Task: estimate the r2SCAN+rVV10 with HSE06 band edges result for a monoclinic SrBi2O4(100)/cubic CsPbBr3(100) junction, lattice match 2.
Answer: valence offset (film less substrate) -1.32 eV and conduction offset (film less substrate) 1.19 eV

Q: What does r2SCAN+rVV10 with HSE06 band edges give for I-43d Bi4Si3O12(110) on P42/nmc HfO2(100)?
A: The valence offset (film less substrate) is 0.105 eV and the conduction offset (film less substrate) is -1.37 eV.

Task: estimate the r2SCAN+rVV10 with HSE06 band edges result for a tetragonal AgInS2(101)/cubic InP(110) junction.
Answer: valence offset (film less substrate) -0.250 eV and conduction offset (film less substrate) -0.179 eV

Task: estimate the r2SCAN+rVV10 with HSE06 band edges result for a cubic NaCl(110)/orthorhombic P(010) junction.
Answer: valence offset (film less substrate) -3.00 eV and conduction offset (film less substrate) 3.29 eV

Q: What does r2SCAN+rVV10 with HSE06 band edges give for Pnma Ca2SiO4(110) on Pna21 MgGeN2(100), fit 3?
A: The valence offset (film less substrate) is -1.45 eV and the conduction offset (film less substrate) is 0.318 eV.

Q: What does r2SCAN+rVV10 with HSE06 band edges give for C2221 Y3TaO7(100) on Fm-3m NaBr(110)?
A: The valence offset (film less substrate) is -0.492 eV and the conduction offset (film less substrate) is -0.764 eV.

Task: estimate the r2SCAN+rVV10 with HSE06 band edges result for a wurtz-stannite Cu2ZnSiS4(110)/cubic KCl(100) junction.
Answer: valence offset (film less substrate) 2.69 eV and conduction offset (film less substrate) -1.20 eV

Task: estimate the r2SCAN+rVV10 with HSE06 band edges result for a cubic K2Pt(110)/monoclinic As2Se3(010) junction.
Answer: valence offset (film less substrate) 0.0750 eV and conduction offset (film less substrate) -0.0649 eV

Q: What does r2SCAN+rVV10 with HSE06 band edges give for P-3m1 SnS2(0001) on Pa-3 ZnSe2(110)?
A: The valence offset (film less substrate) is -1.70 eV and the conduction offset (film less substrate) is -1.07 eV.

Q: What does r2SCAN+rVV10 with HSE06 band edges give for a cubic Si(110)/rhombohedral AlF3(10-14) junction?
A: The valence offset (film less substrate) is 6.08 eV and the conduction offset (film less substrate) is -3.55 eV.

Q: What does r2SCAN+rVV10 with HSE06 band edges give for a tetragonal La2O2Te(103)/rhombohedral NaLuS2(10-14) junction, lattice match 2?
A: The valence offset (film less substrate) is 1.11 eV and the conduction offset (film less substrate) is 0.484 eV.

Task: estimate the r2SCAN+rVV10 with HSE06 band edges result for R-3 ZnGeO3(0001) on P63/mmc MoSe2(0001).
Answer: valence offset (film less substrate) -2.02 eV and conduction offset (film less substrate) 1.04 eV

Q: What does r2SCAN+rVV10 with HSE06 band edges give for a tetragonal MgAs4(100)/tetragonal InGaSb2(100) [zincblende (110)] junction?
A: The valence offset (film less substrate) is -0.573 eV and the conduction offset (film less substrate) is 0.717 eV.

Q: What does r2SCAN+rVV10 with HSE06 band edges give for an orthorhombic GdAlO3(100)/tetragonal CuGaS2(110) junction (remark: 4f levels left out)?
A: The valence offset (film less substrate) is -2.89 eV and the conduction offset (film less substrate) is 1.76 eV.

Task: estimate the r2SCAN+rVV10 with HSE06 band edges result for a hexagonal MoTe2(0001)/trigonal CaZn2As2(0001) junction.
Answer: valence offset (film less substrate) -0.894 eV and conduction offset (film less substrate) -0.899 eV

Task: estimate the r2SCAN+rVV10 with HSE06 band edges result for a trigonal MgO2H2(0001)/cubic GaN(110) junction, lattice match 3.
Answer: valence offset (film less substrate) -2.05 eV and conduction offset (film less substrate) 1.49 eV

Task: estimate the r2SCAN+rVV10 with HSE06 band edges result for a cubic Na2Se(111)/cubic InAs(110) junction.
Answer: valence offset (film less substrate) -1.23 eV and conduction offset (film less substrate) 1.42 eV

Task: estimate the r2SCAN+rVV10 with HSE06 band edges result for Fm-3m SrSe(100) on I4/mcm SrS2(112), fit 2.
Answer: valence offset (film less substrate) -0.539 eV and conduction offset (film less substrate) 0.0254 eV

Task: estimate the r2SCAN+rVV10 with HSE06 band edges result for a cubic Mg2Sn(110)/orthorhombic LaScO3(001) junction.
Answer: valence offset (film less substrate) 4.65 eV and conduction offset (film less substrate) -1.14 eV

Q: What does r2SCAN+rVV10 with HSE06 band edges give for a cubic LaAlO3(110)/olivine-type Ca2GeO4(010) junction?
A: The valence offset (film less substrate) is 0.934 eV and the conduction offset (film less substrate) is 0.350 eV.

Q: What does r2SCAN+rVV10 with HSE06 band edges give for P-4m2 InGaSb2(001) [zincblende (100)] on P4mm BaTiO3(100)?
A: The valence offset (film less substrate) is 3.55 eV and the conduction offset (film less substrate) is 0.376 eV.

Q: What does r2SCAN+rVV10 with HSE06 band edges give for P3121 Te(10-10) on C2/c YNbO4(010)?
A: The valence offset (film less substrate) is 3.78 eV and the conduction offset (film less substrate) is -0.992 eV.

Task: estimate the r2SCAN+rVV10 with HSE06 band edges result for a skutterudite IrAs3(110)/cubic CuI(110) junction.
Answer: valence offset (film less substrate) 0.962 eV and conduction offset (film less substrate) -0.865 eV

Task: estimate the r2SCAN+rVV10 with HSE06 band edges result for a rhombohedral BaNiF6(11-20)/monoclinic HfO2(11-1) junction.
Answer: valence offset (film less substrate) -2.68 eV and conduction offset (film less substrate) -4.37 eV

Q: What does r2SCAN+rVV10 with HSE06 band edges give for Pbcm CaNb2O4(100) on Pm-3m BaSnO3(100)?
A: The valence offset (film less substrate) is 3.03 eV and the conduction offset (film less substrate) is 2.54 eV.

Q: What does r2SCAN+rVV10 with HSE06 band edges give for a cuprite Cu2O(110)/orthorhombic Sc2Te3(001) junction?
A: The valence offset (film less substrate) is -0.769 eV and the conduction offset (film less substrate) is 0.854 eV.

Task: estimate the r2SCAN+rVV10 with HSE06 band edges result for an orthorhombic RuP2(010)/loellingite FeAs2(010) junction, lattice match 3.
Answer: valence offset (film less substrate) 0.0259 eV and conduction offset (film less substrate) -0.252 eV

Task: estimate the r2SCAN+rVV10 with HSE06 band edges result for P42/nmc HfO2(101) on P-3m1 HfS2(0001).
Answer: valence offset (film less substrate) -0.715 eV and conduction offset (film less substrate) 3.74 eV

Q: What does r2SCAN+rVV10 with HSE06 band edges give for a trigonal HfSe2(0001)/rhombohedral BaTiF6(11-20) junction?
A: The valence offset (film less substrate) is 4.90 eV and the conduction offset (film less substrate) is -0.743 eV.

Q: What does r2SCAN+rVV10 with HSE06 band edges give for a cubic PbTiO3(100)/tetragonal BaTiO3(100) junction?
A: The valence offset (film less substrate) is 0.669 eV and the conduction offset (film less substrate) is 0.0913 eV.

Q: What does r2SCAN+rVV10 with HSE06 band edges give for a monoclinic Ca3V2O8(201)/tetragonal CuGaSe2(103) junction?
A: The valence offset (film less substrate) is -3.59 eV and the conduction offset (film less substrate) is 0.0473 eV.

Task: estimate the r2SCAN+rVV10 with HSE06 band edges result for Cmcm Sr3Sn2O7(100) on Pm-3m PbTiO3(100).
Answer: valence offset (film less substrate) -1.10 eV and conduction offset (film less substrate) 0.328 eV